Simulation summary

reaction Rh(CH2CHCHCH2)(Cp)* → Rh(CH2CHCHCH)(Cp)* + H* on Rh(100) by harmonic transition-state theory on rev-vdW-DF2 (remark: this method missed its lab check on barriers; it probably has a faster way to split) → log10 of the reaction probability per collision from the gas (300 °C) 0.0
conversion of the adsorbed copper complex Cu(dmap)2 into Cu(CH₃N(CH₃)CH₂CH(CH₂)O)(dmap)* + H* on Al-terminated θ-CuAl₂(001) bearing 5.5 C₂H₅ per nm², 1.83 nm² cell, dmap: 1-dimethylamino-2-propoxide by harmonic transition-state theory on RPBE//rev-vdW-DF2 (remark: the surface itself rearranges; the layer rearranges into a higher form than its reference, and a lower one may exist; may be too fast, as any rise to the separated fragments isn't counted) → log10 of the reaction probability per collision from the gas (300 °C, if the layer doesn't block it) -46.7
reaction HI* → H* + I* on Ru(0001) precovered with 2.5 acac per nm², 1.59 nm² cell, acac: acetylacetonate by harmonic transition-state theory on RPBE//rev-vdW-DF2 (remark: the layer rearranges into a higher form than its reference, and a lower one may exist; a lower path, on which other bonds change too, may exist; any barrier to entering the layer is left out; the saddle is mainly another motion than the bond's breaking) → log10 of the reaction probability per collision from the gas (300 °C, if the layer doesn't block it) -8.5
reaction Ir(EtCp)(cod)* → Ir(EtCp)* + cod* on Ir(111) precovered with 5.6 CO per nm², 1.61 nm² cell, cod: 1,5-cyclooctadiene by harmonic transition-state theory on RPBE//rev-vdW-DF2 (remark: the barrier may be too high, as the path starts above the reactants' lowest state; DFT didn't follow the whole path; may be too fast, as any rise to the separated fragments isn't counted) → log10 of the reaction probability per collision from the gas (300 °C, if the layer doesn't block it) -43.3